Calculated properties

Formula  Case  Theory  Remark  Result
gas-phase reaction HfCp2Cl2 + SiH(OSiH3)3 → HfHCpCl2 + Si(OSiH3)3(cyclo[CHCHCHCHCH])  second reactant: a molecular model of a hydride; surface modeled: silica  ωB97M-V//ωB97X-D3(BJ)  not checked against measurements  enthalpy of activation at 298 K (singlet pathway, from separated reactants) 159.8 kJ mol⁻¹
gas-phase abstraction Rh(MeCp)(chd) + CH3 → Rh(cyclo[C(CH2)CHCHCHCH])(chd) + CH4  chd: 1,3-cyclohexadiene  r2SCAN-D4//ωB97X-D3(BJ)  the same calculation in ωB97M-V missed its lab check on activation energies  enthalpy of the doublet transition state relative to the separated reactants at 298 K 27.1 kJ mol⁻¹
the gas-phase abstraction TaH3Cp2 + CH3 → TaH2Cp2 + CH4  -  PBE0-D3(BJ)//ωB97X-D3(BJ)  the same calculation in ωB97M-V missed its lab check on activation energies; strong spin-orbit coupling is left out  enthalpy of the doublet transition state relative to the separated reactants at 298 K -1.2 kJ mol⁻¹
the gas-phase protolysis GaF3 + CH3SH → Ga(CH3S)F2 + HF  -  CCSD(T)//ωB97X-D3(BJ)  the same calculation in ωB97M-V missed its lab check on activation energies; the saddle lies below the separated products; its basis overbinds saddles with such heavy atoms, so the barrier is probably too low  enthalpy of activation at 298 K (singlet pathway, from separated reactants) -39.5 kJ mol⁻¹
the gas-phase protolysis SiH2Cl2 + HBr → SiHBrCl2 + H2  -  PW6B95-D3(BJ)//ωB97X-D3(BJ)  the same calculation in ωB97M-V missed its lab check on activation energies  enthalpy of activation at 298 K (singlet pathway, from separated reactants) 141.4 kJ mol⁻¹
the gas-phase protolysis AlH(CH3)2 + PH3 → AlH(CH3)(PH2) + CH4  -  ωB97M-V//ωB97X-D3(BJ)  this method missed its lab check on activation energies  enthalpy of activation at 298 K (singlet pathway, from separated reactants) 92.5 kJ mol⁻¹
gas-phase ligand-exchange reaction WH(O)₂Cl + SiH₄ → WH₂(O)₂ + SiH₃Cl  -  ωB97M-V//ωB97X-D3(BJ)  not checked against measurements  enthalpy of activation at 298 K (singlet pathway, from separated reactants) 96.9 kJ mol⁻¹
gas-phase oxidative addition of CH₄ to Rh(CH₂CHCH₂)(CO)₂ to form RhH(CH₂CHCH₂)(CH₃)(CO)₂  -  PBE0-D3(BJ)//ωB97X-D3(BJ)  the same calculation in ωB97M-V missed its lab check on activation energies  enthalpy of activation at 298 K (singlet pathway, from separated reactants) 156.6 kJ mol⁻¹
protonolysis reaction Zr(OH)₃Cl(g) + H₂O(g) → Zr(OH)₄(g) + HCl(g)  -  CCSD(T)//ωB97X-D3(BJ)  the same calculation in ωB97M-V missed its lab check on activation energies; the saddle lies below the separated products; its basis overbinds saddles with such heavy atoms, so the barrier is probably too low  enthalpy of activation at 298 K (singlet pathway, from separated reactants) 23.0 kJ mol⁻¹
gas-phase oxidative addition of HF to RhCl(CO) to form RhHClF(CO)  -  PBE0-D3(BJ)//ωB97X-D3(BJ)  the same calculation in ωB97M-V missed its lab check on activation energies  ΔH‡(298 K) relative to separated reactants on the triplet surface 144.7 kJ mol⁻¹
gas-phase ligand substitution of RuF₅ with SiH₃N(CH₃)₂, giving Ru(N(CH₃)₂)F₄ and releasing SiH₃F  -  PW6B95-D3(BJ)//ωB97X-D3(BJ)  not checked against measurements  H(TS) − H(separated reactants) at 298 K on the quartet path -165.4 kJ mol⁻¹
gas-phase abstraction Mo((CH3)3CN)2Cl2 + SiH3 → Mo((CH3)3CN)2Cl + SiH3Cl  -  PBE0-D3(BJ)//ωB97X-D3(BJ)  the same calculation in ωB97M-V missed its lab check on activation energies; the saddle lies below the separated products  enthalpy of the doublet transition state relative to the separated reactants at 298 K -41.3 kJ mol⁻¹